DFT results

Task: estimate the r2SCAN+rVV10 with HSE06 band edges result for P63/mmc TaS2(0001) on I41/a NbO2(100) (remark: this method failed a lab check: a barrier's change between two metals on one substrate).
Answer: electron injection barrier 0.351 eV and hole injection barrier 1.17 eV

Q: What does r2SCAN with hybrid band edges give for the a-AlDyO3–gallium nitride interface (remark: a learned potential made the glass; this method failed a lab check: barrier for electrons; 4f levels left out)?
A: The electron barrier height is 1.73 eV.

Q: What does r2SCAN+rVV10 with HSE06 band edges give for osmium(0001) on a Hf-terminated strontium hafnate (101) substrate?
A: The electron injection barrier is 2.79 eV.

Task: estimate the r2SCAN+rVV10 with HSE06 band edges result for tungsten disulfide (0001) [P63/mmc] contacted by diyttrium carbide (0001) [R-3m] (remark: this method failed a lab check: a barrier's change between two metals on one substrate).
Answer: electron injection barrier 0.813 eV and hole injection barrier 0.691 eV

Q: What does r2SCAN+rVV10 with HSE06 band edges give for NaInSe2(10-14) [R-3m] contacted by silver subfluoride (10-10) [P-3m1] (remark: this method failed a lab check: a barrier's change between two metals on one substrate)?
A: The electron injection barrier is 0.391 eV and the hole injection barrier is 1.39 eV.

Task: estimate the r2SCAN+rVV10 with HSE06 band edges result for CuBS2(101) [I-42d] contacted by titanium trialuminide (112) [I4/mmm] (remark: this method failed a lab check: a barrier's change between two metals on one substrate).
Answer: electron injection barrier 1.54 eV and hole injection barrier 1.19 eV

Q: What does r2SCAN+rVV10 with HSE06 band edges give for monolayer WSe2 on VSe2 (remark: this method failed a lab check: a barrier's change between two contacts, against spectra)?
A: The electron injection barrier is 1.49 eV and the hole injection barrier is 0.257 eV.

Task: estimate the r2SCAN+rVV10 with HSE06 band edges result for molybdenum(110) on a niobium pentoxide (111) substrate.
Answer: electron injection barrier 0.480 eV

Task: estimate the r2SCAN+rVV10 with HSE06 band edges result for molybdenum(110) on an yttrium orthoaluminate (100) substrate.
Answer: electron injection barrier 2.99 eV

Task: estimate the r2SCAN+rVV10 with HSE06 band edges result for P63/mmc Ti2AlN(0001) on Aem2 Bi2TeO5(100) (remark: this method failed a lab check: a barrier's change between two metals on one substrate).
Answer: electron injection barrier 1.68 eV and hole injection barrier 1.41 eV

Q: What does r2SCAN with hybrid band edges give for the a-Ta0.7Sc0.3O2.2–4H-SiC interface (remark: a learned potential made the glass; this method failed a lab check: barrier for electrons)?
A: The electron barrier height is 0.489 eV.

Q: What does r2SCAN+rVV10 with HSE06 band edges give for AlInP2(100) [P-4m2] [zincblende (110)] contacted by Nb4O5(100) [P42/nmc] (remark: this method failed a lab check: a barrier's change between two metals on one substrate)?
A: The electron injection barrier is 1.16 eV and the hole injection barrier is 1.02 eV.

Q: What does r2SCAN+rVV10 with HSE06 band edges give for Te4O9(0001) [R-3] contacted by molybdenum dioxide (010) [P21/c] (remark: this method failed a lab check: a barrier's change between two metals on one substrate)?
A: The electron injection barrier is 1.45 eV and the hole injection barrier is 2.17 eV.

Task: estimate the r2SCAN+rVV10 with HSE06 band edges result for lanthanum oxyfluoride (100) [P4/nmm] contacted by niobium digermanide (10-10) [P6222] (remark: this method failed a lab check: a barrier's change between two metals on one substrate).
Answer: electron injection barrier 2.68 eV and hole injection barrier 3.71 eV

Task: estimate the r2SCAN+rVV10 with HSE06 band edges result for YCuS2(101) [Pnma] contacted by gold(110) [Fm-3m], lattice match 4 (remark: this method failed a lab check: a barrier's change between two metals on one substrate).
Answer: electron injection barrier 1.33 eV and hole injection barrier 1.32 eV

Task: estimate the r2SCAN with HSE06 band edges result for a film of tantalum on zinc telluride (110) (remark: this method failed a lab check: a barrier's change between two contacts on one III–V crystal; this method failed a lab check: a barrier's change between two nitrides or other such compounds on Si or Ge).
Answer: electron injection barrier 0.992 eV and hole injection barrier 0.967 eV